Calculated properties

ωB97M-V//ωB97X-D3(BJ) predicts that the gas-phase DI process e⁻ + Ru(CO)2 → 2e⁻ + Ru(CO)⁺ + CO (remark: not checked against measurements; unsure, as CCSD(T) disagrees) has a thermochemical threshold at 0 K of 8.92 eV.
PBEsol ΔSCF on r2SCAN+rVV10 geometries gives a surface Ru atom (bonded to H, 6 Al and 4 Ru, and to C of the adsorbate; level with the adsorbate-free surface's top heavy atom) beside reacted Sn(NMe2)4 (split into C6H18N3Sn (on Al and Ru) and C2H6N (on Al and Ru)) on pristine RuAl(110) (θ = 1.00 nm⁻²) (remark: its lab check passed, but had no case like this; other products may be lower) a Ru 3d5/2 CLS relative to the substrate component of -0.07 eV.
RPBE//rev-vdW-DF2 predicts that the reaction Al(N(CH3)2)(MeCp)* → Al(N(CH3)2)* + (MeCp)* on Al/Sc-terminated Al3Sc(111) (remark: the surface itself rearranges) has an activation barrier relative to the adsorbed reactant of 0.33 eV.
rev-vdW-DF2 predicts that the band of the scissor of AsH2 bonded to Si (one mode per cell) at the reacting site after the step AsH3(g) → AsH2* + H* (at the two atoms of one dimer (bare Si and bare Si)) on clean Si0.5Ge0.5(001)-2×1 (2.5 nm² per periodic cell) (remark: not checked against measurements; the product may have lower forms) has an infrared intensity per cell for polarization perpendicular to the surface of 0.7 km/mol.
ωB97M-V//ωB97X-D3(BJ) predicts that the H⁻ + RuCl3⁺ ion-pair channel of gas-phase RuHCl3 under electron impact (remark: not checked against measurements; a ground state's spin is unsure) has a thermochemical threshold at 0 K of 11.27 eV.
r2SCAN+rVV10 gives the reaction Ge2H6(g) → GeH3* + GeH3* (dissociative adsorption; the two halves go to facing atoms of two dimer rows) at whichever two nearby dimer atoms give the lowest path (bare Si and bare Si) on clean Si(001)-2×1, strained by −1.5% in its plane (2.29 nm² cell) (remark: a state with two lone dangling bonds may have a lower, spin-polarized form) a change in the product's energy relative to the separated reactants on including ZPE of 0.05 eV.
r2SCAN + a Boltzmann size-effect model predicts that D011 Al3Ni ((100) single crystal, in-plane transport perpendicular to [001], fully diffuse surface scattering (p = 0)) (remark: not checked against measurements; its bulk resistivity comes from a calculation that missed its lab check) has a ρ(295 K) of a square wire, w = h = 5 nm of 34.9 μΩ·cm, a ρ(295 K) of a square wire, w = h = 10 nm of 23.5 μΩ·cm and a ρ(295 K) of a square wire, w = h = 20 nm of 17.6 μΩ·cm.
DD-PBE0 predicts that oxygen vacancy in amorphous indium–zinc oxide (In:Zn atomic ratio 2:1) (avg. over sites) (remark: a learned potential made the glass; not checked against measurements; leaves out sites that trap nothing, so probably too deep for the whole film; some of its traps are shallow in r2SCAN, and may ionise in a larger cell) has an E_CBM - E(0/+2) of -0.25 eV, an E_CBM − ε(+2/0), with any energy-lowering hop made in each charge state of -0.34 eV and a thermodynamic +2/0 transition level measured down from the CBM, both charges on a single site of -0.07 eV.
transition-state theory on rev-vdW-DF2//r2SCAN+rVV10 gives the reaction F* + HfCl4 → Cl* + HfFCl3 on TiN(111) slab with F adatoms filling all the positions that would continue the N sublattice (in-plane cell area 0.93 nm², pressure of the gas 10 Pa) (remark: this method missed its lab check on sticking probabilities) a log10 of the net rate per site in s⁻¹ at 150 °C, ignoring competing reactions of -11.1, a log10 of the net rate per site in s⁻¹ at 250 °C, ignoring competing reactions of -9.1, a log10 of the net rate per site in s⁻¹ at 350 °C, ignoring competing reactions of -7.7 and a log10 of the net rate per site in s⁻¹ at 450 °C, ignoring competing reactions of -6.7.
rev-vdW-DF2 gives adsorbed BHF2 on Ir(211) (remark: this method missed its lab check; some starts fell apart, so it may be short-lived) an E_ads (negative if bound) of -0.22 eV and a ΔEf (vs. HF(g), BH3(g), H2(g)) of -3.18 eV.
RPBE on rescaled r2SCAN geometries predicts that an interstitial fluorine atom in copper dialuminide (I4/mcm) (ground-state site, F–Al coordination number 2, fluorine uptake from HF with H2 evolution) (remark: not checked against measurements) has a dissolution energy neglecting zero-point vibrations of 0.03 eV and an E_sol incl. r2SCAN ZPE of -0.02 eV.
PBE0-D3(BJ) gives gaseous SbH2(iBu) a R(Sb-H), central atom-ligand of 1.711 Å, a R(Sb-C), central atom-ligand of 2.173 Å, an intrinsic atomic orbital charge on the central Sb of 0.39 e and a QTAIM charge on the central Sb of 0.98 e.
DLPNO-CCSD(T)/CBS//B3LYP-D4 plus ωB97M-V/SMD solvation gives the aqueous cleavage of the Si-N bond of Si(NH2)2(OH)-NHSiH3 (a cluster model of silicon nitride) by HCl (3 further explicit waters, etchant at 1 mol/L, its parts already together, associative path) (remark: this method missed its lab check) an Int3 adduct free energy vs. free reactants (25 °C) of 3.1 kJ/mol, a Gibbs energy of the fourth transition state relative to the separated reactants (Si-N breaks and Si-Cl breaks, 25 °C) of 15.9 kJ/mol and a ΔG(separated reactants → product complex) at 25 °C of -45.5 kJ/mol.
PBE0-D3(BJ) on r2SCAN+rVV10 geometries predicts that the reaction Al-O + H2O → Al-OH + H-O of one molecule with one Al-O bond in amorphous Al2SiO5 (mean over 3 typical bonds) (remark: the same calculation in r2SCAN+rVV10 missed its lab check on reaction energies; a learned potential made the glass; the search is unsure in glasses with a metal; at some sites the attacked bond doesn't fully break) has a ΔrE relative to the infinitely separated molecule and glass, negative if exoergic of 0.54 eV.
HISS predicts that near-interfacial V_O defect with one Cl atom added, a-Al2O3 on a-InGaZnO4 (distance from interface 2 into the amorphous Al2O3: 0.4 Å) (remark: one site in one model; includes a wider rearrangement of the stack; an unsure charge correction; a lower structure may be missing; not checked against measurements) has an energy change on passivation, atoms exchanged with Cl2 molecules, Fermi level at midgap of amorphous InGaZnO4 (negative if exothermic) of 1.01 eV and a defect passivation energy using HCl precursor, 1/2 H2 released, mid-gap Fermi level of amorphous InGaZnO4 (negative = energy released) of 2.03 eV.
GGA-PBEsol predicts that the N interstitial at the coincidence-lattice interface between NiAl(110) and Ru(0001) (one impurity atom per 0.93 nm², near-coincidence match of 8:15 surface cells, in-plane rotation 30°, misfit accommodated by straining the ruthenium -0.2% and -2.2%) (remark: the same calculation in r2SCAN missed its lab check; an idealized interface, with no sites tried inside the Ru; the conductor would break within itself first) has a Rice-Wang change in work of separation per solute atom, solute on the NiAl fracture surface (negative if embrittling) of -0.54 eV.